{"formula": "OH-terminated amorphous SiO2 (4.1 OH nm⁻²)", "case": "H2 adsorbed on a full inhibitor layer of HCOOH (bound by HCOOH + OH* → CHO2* + H2O; 4.1 per nm²), 1.45 nm² periodic slab model", "xc": "transition-state theory on rev-vdW-DF2//r²SCAN+rVV10", "remark": "r2SCAN+rVV10 missed its lab check on layers' densities and losses; one patch of a glass that a learned potential made; the slab has a lower form", "lg(k_des/s⁻¹), molecular desorption, T = 150 °C": 12.8, "lg(k_des/s⁻¹), molecular desorption, T = 250 °C": 12.8, "lg(k_des/s⁻¹), molecular desorption, T = 350 °C": 12.8, "lg(k_des/s⁻¹), molecular desorption, T = 450 °C": 12.7}